First-principles data

wurtzite ZnTe (P6₃mc, no. 186)
functional: AM05
energy of formation: -0.28 eV per atom
lab value: ZnTe (F-43m): formation enthalpy = -28.5 kcal/mol, or -0.618 eV/atom (298 K)

K2MnTe2 (Ibam)
functional: GGA-PBE
energy of formation: -0.76 eV per atom

Mo3RuSi4 (P-6m2)
functional: GGA-PBEsol
energy of formation: -0.44 eV per atom

Fe-Ni compound Fe₂Ni₃ (R3̄m, no. 166)
functional: GGA-PBEsol
energy of formation: -0.01 eV per atom